alpha-quartz SiO2 [P3221], As on Si's site next to a vacancy of Si, charge 0, spin 1/2, about C1 symmetry, nucleus: Si with 4 O at 1.61 to 1.62 Å, 3.12 Å from the atom with the most spin by HSE06 => Voronoi atomic spin population ρ 0.000 electrons
diamond cubic Si, Ga-vacancy complex (Ga(Si)–V(Si)), charge 0, spin 1/2, about Cs symmetry, nucleus: Si with 4 Si at 2.35 to 2.37 Å, 5.95 Å from the atom with the most spin, mean of 2 alike by HSE06 => Voronoi atomic spin population ρ 0.023 electrons, integrated s spin density inside the atomic PAW sphere 0.002 electrons, PAW-sphere p spin population of the atom 0.009 electrons